Crystal; Space group; Case; Functional; Formation energy [eV/atom]; measured
h-BN-type zinc(II) oxide; -; -; DFT (r2SCAN); -1.58; ZnO (zincite, P63mc): formation enthalpy -348.28 kJ/mol (298 K)
LiAgRe2O8; I-4; -; DFT (r2SCAN); -1.67; -
Bi₃₅In₃₅CdO; Pm, No. 6; NSP calculation; r2SCAN+rVV10; -0.04; -
Bi₅Ag₂Sr₅; C2/m, No. 12; -; r2SCAN+rVV10; -0.83; -
LaSr₃H₉; Pmma, No. 51; -; DFT (r2SCAN); -0.63; -
Ba2ZnNiO5; P-62m; -; r2SCAN+U; -2.01; -
Al₂FeLi₃O₆; Pna2₁, No. 33; -; r2SCAN+U; -2.65; -
Co₄MnTh; F4̄3m, No. 216; -; DFT (r2SCAN); -0.06; -
CuGaCl4; P-42c; -; hybrid DFT (HSE06); -1.09; -
SiC (silicon carbide); P6̄m2, No. 187; -; DFT (r2SCAN); -0.20; SiC (phase not stated): formation enthalpy -65.3 kJ/mol (298 K)
Mo₃Cu₂O₁₂; R3̄c, No. 167; -; r2SCAN+U; -1.46; -
LiZn4AuSi4F30; P-1; -; DFT (r2SCAN); -2.80; -
Rb2WS4; P21/m; -; HSE06+D3; -1.04; -
Zr₂InN₃; R3̄m, No. 166; -; DFT (r2SCAN); -1.36; -
Ru₄LaCaSi₄; P4/mmm, No. 123; -; DFT (r2SCAN); -0.86; -
Re₂WRuNi₂O₁₁F; P1̄, No. 2; -; DFT (r2SCAN); -1.66; -